{"formula": "hexagonal La2O3(0001) hydroxylated to 10.0 OH groups/nm²", "case": "surface O atom (bonded to 3 La, and to Si of the adsorbate; 0.2 Å below the adsorbate-free surface's top heavy atom) beside the adsorbed product of the step O-H* + Si2Cl6 → O-Si(SiCl3)Cl2* + HCl (SiCl3 = trichlorosilyl), 0.83 nm⁻² coverage", "xc": "r²SCAN+rVV10", "remark": "one of several forms of this termination; the surface is metastable, as it has a lower form; the product may have lower forms", "smallest bonded O–La distance [Å]": 2.52, "longest O–La bond [Å]": 3.04, "r(O_surf–Si_ads) [Å]": 1.59}